At the r2SCAN level, a (100)-oriented PbTiSiO$_{5}$ surface [C2/c] shows a γ$_{surf}$ of 0.48 J/m². According to r2SCAN, the (011) surface of La11AgTa4O28 [P2/m] has a γ$_{surf}$ of 0.85 J/m². At the r2SCAN level, a (10-1)-oriented Mn$_{5}$Sc$_{3}$Ti$_{4}$O$_{16}$ surface [Pm] (remark: may be polar) shows a γ$_{surf}$ of 1.11 J/m². According to r2SCAN, Hf$_{5}$C$_{4}$N [R-3m] has a bulk modulus B of 251 GPa. According to r2SCAN, the (0001) surface of Ca4Al6O12(O2) [R3m] (remark: may be polar) has a γ$_{surf}$ of 1.57 J/m². According to r2SCAN, Zr$_{5}$Ga$_{4}$Si [Cmcm] (element: Si) has a specific surface energy of the easiest face in its most favourable termination of 1.52 J/m², a work function of the most stable termination of the lowest-energy surface of 3.13 eV and a silicon share of the lowest-energy facet viewed down the surface normal of 3 %. According to r2SCAN, W2B [I4/m] has a modulus of rigidity (G) of 172 GPa and an E of 443 GPa. Experiment gives NiS (millerite, R3m) a formation enthalpy of -84.9 kJ/mol (298.15 K). At the r2SCAN level, beta-nickel sulphide (NSP calculation) shows an E$_{form}$ of -0.45 eV atom⁻¹. At the r²SCAN+rVV10 level, AcCu$_{3}$ [Immm] shows an E$_{form}$ of -0.05 eV atom⁻¹. At the r2SCAN level, Mn$_{2}$RuIr$_{3}$ [P4/mmm] shows a volume per atom of 13.7 A^3/atom. According to HSE06, Cd$_{2}$(CO$_{3}$)F$_{2}$ [Pbcn] has an E$_{form}$ of -1.71 eV atom⁻¹. At the r2SCAN level, a (01-12)-oriented CuZn$_{2}$Al$_{3}$O$_{8}$ surface [R-3m] shows an ionization potential (IP) of 6.11 eV.